First-principles data

fluorine transfer from adsorbed TaF₃ to the N-terminated ε-TaN(101̄1) surface to form adsorbed TaF₂ by optB88-vdW//rev-vdW-DF2 (remark: the same calculation in rev-vdW-DF2 missed its lab check) -> activation barrier from the adsorbed reactant 0.42 eV, energy of the transition state relative to the gas-phase reactant -4.47 eV
reaction Ru(dmbd)(CO)3* → Ru(CH3C(CH)C(CH2)CH3)(CO)3* + H* on Ru(0001) precovered with 7.5 O per nm², 1.59 nm² cell, dmbd: 2,3-dimethylbutadiene by optB88-vdW//rev-vdW-DF2 (remark: the same calculation in rev-vdW-DF2 missed its lab check on clean surfaces' barriers; an adsorbed state may be short-lived) -> activation barrier from the adsorbed reactant 1.06 eV
SiH₃F* → SiH₂F* + H* on Mo(110) by r2SCAN+rVV10//rev-vdW-DF2 (remark: the same calculation in rev-vdW-DF2 missed its lab check; it probably has a faster way to split) -> activation barrier from the adsorbed reactant 0.01 eV, energy of the transition state relative to the gas-phase reactant -2.83 eV
the reaction AlH(dmap)* → AlH* + dmap* on Cu(111), dmap: 1-dimethylamino-2-propoxide by RPBE//rev-vdW-DF2 (remark: the saddle has no imaginary mode on a rigid slab; DFT didn't follow the whole path) -> activation barrier from the adsorbed reactant 2.33 eV
SiIOC(CH₃)(CHC(CH₃)(O))* → acac* + SiI* on the Si-terminated PtSi(011) surface (b < a < c), acac: acetylacetonate by rev-vdW-DF2 (remark: this method missed its lab check; a much lower path may exist) -> activation barrier from the adsorbed reactant 1.58 eV
reaction CHCHC* → C2H2* + C* on Si-terminated hexagonal MoSi2(10-11) by RPBE//rev-vdW-DF2 (remark: the saddle has no imaginary mode on a rigid slab; the barrier may be too low, as DFT didn't follow the whole path) -> activation barrier from the adsorbed reactant 1.81 eV
elementary step CH₃CH₂CH₂* + * → CH₃CHCH₂* + H* on CoSi₂(111) with Si termination by RPBE//rev-vdW-DF2 -> activation barrier from the adsorbed reactant 1.30 eV
the reaction N(CH3)2* → CH3NCH2* + H* on Si-terminated C54-TiSi2(111) precovered with 8.8 Si per nm², 1.36 nm² cell by r2SCAN+rVV10//rev-vdW-DF2 (remark: the same calculation in rev-vdW-DF2 missed its lab check on clean surfaces' barriers) -> activation barrier from the adsorbed reactant 1.47 eV, reverse activation barrier from the separately adsorbed products 1.23 eV, energy of the transition state less that on the clean surface, both relative to the gas 0.27 eV
the reaction SiCl3OCH(CH2N(CH3)2)(CH3)* → SiCl2OCH(CH2N(CH3)2)(CH3)* + Cl* on Si-terminated NiSi2(111) by optB88-vdW//rev-vdW-DF2 (remark: the same calculation in rev-vdW-DF2 missed its lab check) -> activation barrier from the adsorbed reactant 0.53 eV, energy of the transition state relative to the gas-phase reactant -0.74 eV
reaction Si₃H₈* → SiH₃SiHSiH₃* + H* on Ru/Si-terminated CsCl-type RuSi(110) by r2SCAN+rVV10//rev-vdW-DF2 (remark: the same calculation in rev-vdW-DF2 missed its lab check; an adsorbate has partly split; the surface itself rearranges; it probably has a faster way to split) -> activation barrier from the adsorbed reactant 0.69 eV
*CH₂C(CH₂)N → *CH₂C(CH)N + *H on theta-CuAl₂(001) (Al-terminated) by optB88-vdW//rev-vdW-DF2 (remark: the same calculation in rev-vdW-DF2 missed its lab check; the surface itself rearranges) -> activation barrier from the adsorbed reactant 1.98 eV
step c-[C(CH₂CH₃)(SiI)CHCHCHCH](ad) → c-[C(CH₂CH₃)(Si)CHCHCHCH](ad) + I(ad) on the Si-terminated (011) facet of IrSi (b < a < c) by r2SCAN+rVV10//rev-vdW-DF2 (remark: the same calculation in rev-vdW-DF2 missed its lab check; the saddle has no imaginary mode on a rigid slab) -> activation barrier from the adsorbed reactant 0.20 eV
the reaction SiCl2* → SiCl* + Cl* on Si-terminated TaSi2(10-12) by r2SCAN+rVV10//rev-vdW-DF2 (remark: the same calculation in rev-vdW-DF2 missed its lab check; the saddle is mainly another motion than the bond's breaking) -> activation barrier from the adsorbed reactant 0.26 eV, energy of the transition state relative to the gas-phase reactant -2.05 eV
reaction Ni(dmap)2* → Ni(CH3N(CH3)CH2C(CH3)O)(dmap)* + H* on Ni/Si-terminated NiSi(111), dmap: 1-dimethylamino-2-propoxide by r2SCAN+rVV10//rev-vdW-DF2 (remark: the same calculation in rev-vdW-DF2 missed its lab check) -> activation barrier from the adsorbed reactant 1.03 eV, energy of the transition state relative to the gas-phase reactant -1.98 eV
the reaction SiH3SiH2* → SiH3* + SiH2* on Si-terminated Mo3Si(110) by rev-vdW-DF2 (remark: this method missed its lab check; an adsorbate has partly split) -> activation barrier from the adsorbed reactant 0.40 eV
the reaction CH2C(O)CHC(CH2)O* → CH2C(O)CHC(CH)O* + H* on Rh(111) by optB88-vdW//rev-vdW-DF2 (remark: the same calculation in rev-vdW-DF2 missed its lab check) -> activation barrier from the adsorbed reactant 1.20 eV
splitting of adsorbed SiI₂CH₃ into adsorbed SiICH₃ and one iodine adatom on the silicon-terminated (210) face of TiSi (axis lengths b < c < a) by r2SCAN+rVV10//rev-vdW-DF2 (remark: the same calculation in rev-vdW-DF2 missed its lab check) -> activation barrier from the adsorbed reactant 0.07 eV
CH₂CH₂OH* → CH₂CHOH* + H* on W(110) by optB88-vdW//rev-vdW-DF2 (remark: the same calculation in rev-vdW-DF2 missed its lab check) -> activation barrier from the adsorbed reactant 0.50 eV
the reaction Ni(CH2CHCH)* → Ni* + CH2CHCH* on Al/Ni-terminated NiAl(110) by rev-vdW-DF2 (remark: this method missed its lab check) -> activation barrier from the adsorbed reactant 0.89 eV
surface reaction Ti(NH₂)Cl_ads → Ti(NH)Cl_ads + H_ads on TiN(100), N/Ti termination by optB88-vdW//rev-vdW-DF2 (remark: the same calculation in rev-vdW-DF2 missed its lab check; the barrier may be too low, as DFT didn't follow the whole path) -> activation barrier from the adsorbed reactant 0.83 eV
the reaction CCHCH2CCCH2CH2CO* → CCHCHCCCH2CH2CO* + H* on Ir(211) by r2SCAN+rVV10//rev-vdW-DF2 (remark: the same calculation in rev-vdW-DF2 missed its lab check) -> activation barrier from the adsorbed reactant 0.65 eV
the reaction CH2C(C)CH2* → CH2CCH2* + C* on Mo/N-terminated β-Mo2N(001) by rev-vdW-DF2 (remark: this method missed its lab check) -> activation barrier from the adsorbed reactant 1.94 eV
the reaction CCCCC* → CCCC* + C* on Si-terminated NbSi2(10-12) by r2SCAN+rVV10//rev-vdW-DF2 (remark: the same calculation in rev-vdW-DF2 missed its lab check; the surface itself rearranges) -> activation barrier from the adsorbed reactant 1.43 eV
the reaction Al(C2H5)2F* → Al(C2H5)2* + F* on Al/Co-terminated CoAl(110) by optB88-vdW//rev-vdW-DF2 (remark: the same calculation in rev-vdW-DF2 missed its lab check; further bonds break past the saddle) -> activation barrier from the adsorbed reactant 0.69 eV, energy of the transition state relative to the gas-phase reactant -1.10 eV
elementary step Ta(C₂H₅)(CH₃)₃Cl* + * → Ta(C₂H₄)(CH₃)₃Cl* + H* on Al₃Ta(110) with Al termination by rev-vdW-DF2 (remark: this method missed its lab check; the barrier may be far too high, as the path may not begin at the reactant's lowest pose; further bonds break past the saddle) -> activation barrier from the adsorbed reactant 0.86 eV
reaction Ni(CH2CHCH)* → Ni* + CH2CHCH* on Ni-terminated δ-Ni2Si(100) (axes b < a < c) by rev-vdW-DF2 (remark: this method missed its lab check; the saddle has no imaginary mode on a rigid slab) -> activation barrier from the adsorbed reactant 0.41 eV
surface reaction CH₃C(CH₃)NC(CH₃)N_ads → CH₃C(CH₃)N_ads + CH₃CN_ads at the Co/Si-terminated (100) surface of CoSi by optB88-vdW//rev-vdW-DF2 (remark: the same calculation in rev-vdW-DF2 missed its lab check) -> activation barrier from the adsorbed reactant 0.56 eV
reaction Ti(CH3CH(CH3)O)2* → Ti(CH3CH(CH3)O)(CH3C(CH3)O)* + H* on Al-terminated Al3Ti(110) by r2SCAN+rVV10//rev-vdW-DF2 (remark: the same calculation in rev-vdW-DF2 missed its lab check; may include the slab's own magnetism; the barrier may be too low, as DFT didn't follow the whole path) -> activation barrier from the adsorbed reactant 1.04 eV
splitting of adsorbed CH₂NH into adsorbed CH₂N and one hydrogen adatom on the silicon-terminated (210) face of HfSi (axis lengths b < c < a) by optB88-vdW//rev-vdW-DF2 (remark: the same calculation in rev-vdW-DF2 missed its lab check) -> activation barrier from the adsorbed reactant 1.05 eV, energy of the transition state relative to the gas-phase reactant -0.82 eV
surface reaction CH₂CHCHC_ads → CHCHCHC_ads + H_ads on IrAl(110), Al/Ir termination by rev-vdW-DF2 (remark: this method missed its lab check) -> activation barrier from the adsorbed reactant 0.75 eV